- trigonal Ti6O (space group P-31c): r²SCAN ħΩ_p 2.2 eV, rms Fermi velocity 0.22 ×10⁶ m/s, sum of the spin-up and spin-down DOS at the Fermi energy 0.56 per eV per atom, electron-phonon coupling parameter λep 0.48, electron-phonon coupling parameter for transport 0.45, λtr-weighted median phonon energy 20 meV
- monoclinic Ca2SiO4 (dicalcium silicate) (space group P21/c): r²SCAN enthalpy of formation -3.3 eV atom⁻¹ [measured: formation enthalpy -538 kcal/mol (β, single crystal, 298 K)]